Calculated properties

compound & symmetry & case & method & remark & total magnetic moment per atom [μB/atom] & measured \\
\hline
Ni2MnIn & Fm-3m & - & PW91 & - & 1.08 & saturation moment per atom 1.1 μB \\
TaVFe2 & P4/mmm & - & DFT (PBE) & - & 0.08 & - \\
orthorhombic RbNiHfO4 (rubidium nickel hafnium oxide) & No. 44 & - & PBE+U & - & 0.00 & - \\
C2/c clinoferrosilite (ferrous metasilicate) & - & ferromagnetic (001) sheets with alternating magnetization & revTPSS & - & 0.00 & - \\
rhombohedral ordered MnSe0.5Te0.5 & No. 160 & ferromagnetic order & LAK & - & 2.50 & - \\
MnSe2 & Pa-3 & - & DFT (PBE) & not the ground state & 0.34 & MnSe2 (P-3m1): saturation moment per atom 1.3 μB (monolayer, film, approximate, MBE-grown on GaSe-seeded GaAs) \\
manganese(III) chloride (MnCl3) & - & 2D form & DFT (r2SCAN) & - & 1.00 & - \\
tetragonal KScFe2O4 (potassium scandium iron oxide) & No. 123 & - & DFT (r2SCAN) & - & 0.89 & - \\
trigonal NaFe2O3 (sodium iron oxide) & No. 164 & uniaxial [1-100] strain of +1.5% & DFT (PBE) & not the ground state & 1.50 & - \\
monoclinic TaVS5 (tantalum vanadium sulfide) & No. 6 & - & DFT (PBEsol) & - & 0.00 & - \\
hexagonal manganese mononitride (MnN) & No. 186 & under biaxial strain of +2% in the (0001) plane & DFT (r2SCAN) & - & 1.11 & - \\
monoclinic Tl2CrV3O8 (thallium chromium vanadium oxide) & No. 12 & - & DFT (r2SCAN) & - & 0.50 & - \\
NbWV2Se8 & P3m1 & at 6 GPa & PBE+D3(BJ) & - & 0.13 & - \\
cubic DyRh3C (dysprosium rhodium carbide) & No. 221 & - & DFT (PBE) & - & 0.99 & - \\
rock-salt terbium arsenide & - & under biaxial strain of -1.5% in the (001) plane & DFT (PBEsol) & - & 2.99 & - \\
Co2HfPt2 & I4/mmm & - & LDA (VWN) & - & 0.60 & - \\